Calculated properties

Compound	Symmetry	Theory	Remark	Hole polaron coupling constant α	Electron Fröhlich coupling constant
orthorhombic perovskite calcium titanium oxide	-	DFT-r2SCAN	-	4.4	2.1
calcite-type scandium borate	R3̄c, rhombohedral	DFT-r2SCAN	-	4.6	3.3
La₃CuSiSe₇	P6₃, hexagonal	DFT-r2SCAN	-	1.7	1.4
Al₂SbAs	P4̄m2, tetragonal	DFT-r2SCAN	-	0.18	0.13
wurtzite BP	P63mc	DFT-r2SCAN	-	0.0090	0.0085
calcite-type gallium borate	-	DFT-r2SCAN	-	3.8	2.0
chalcopyrite copper gallium disulfide	-	DFT-r2SCAN	-	0.49	0.25
Mg₃Nb₆O₁₁	P3̄m1, trigonal	DFT-r2SCAN	By 300 K the gap moves by over half of itself, which is too much for a theory of second order	1.4	1.1
MgCd7Te8	F-43m	DFT-r2SCAN	-	0.80	0.34
chalcopyrite cadmium silicon arsenide	I4̄2d, tetragonal	DFT-r2SCAN	-	0.17	0.10
CA2	C2/c, monoclinic	DFT-r2SCAN	-	6.8	2.5
BaGa₂Se₄	Cccm, orthorhombic	DFT-r2SCAN	-	1.9	1.1
CsAgSe4	P212121	DFT-r2SCAN	-	2.2	1.7
CsMgAs	P4/nmm, tetragonal	DFT-r2SCAN	-	1.8	1.2
Al4CO4	Cmc21	DFT-r2SCAN	-	5.3	1.1
Cu₂InBS₄	I4̄, tetragonal	DFT-r2SCAN	-	0.70	0.32
Mg₃ZnSe₄	P4̄3m, cubic	DFT-r2SCAN	-	1.6	0.65
calcium tantalum oxynitride	Pmc2₁, orthorhombic	DFT-r2SCAN	-	3.0	1.8
disilver trioxide	Fdd2, orthorhombic	DFT-r2SCAN	-	0.30	0.16
BaSbF₅	Pbcm, orthorhombic	DFT-r2SCAN	-	8.1	4.2
Al2BiSb	I-42d	DFT-r2SCAN	-	0.10	0.041
GaAl₃Sb₄	P4̄3m, cubic	DFT-r2SCAN	-	0.11	0.063
HfSiO4	I41/amd	DFT-r2SCAN	-	4.1	4.7
Ba₂AlSbO₆	Fm3̄m, cubic	DFT-r2SCAN	-	3.2	1.3